Calculated properties

Calculations on a surface Hf atom (bonded to 5 O and N; 1.3 Å below the surface's top heavy atom; one of 4 alike) of aminated (001) surface of monoclinic HfO2 with 3.8 bridging NH2 and 3.8 bridging OH groups per nm² with r2SCAN on r2SCAN+rVV10 geometries (remark: the surface is metastable, as it has a lower form) yield a Q_Bader of Hf (ground state) of 2.57 e and a Q_Bader of Hf (final state, incl. core-hole charge) of 2.71 e.